First-principles data

According to HSE, TiMo [Fd-3m, cubic] has a theoretical electronic band gap of 0.00 eV.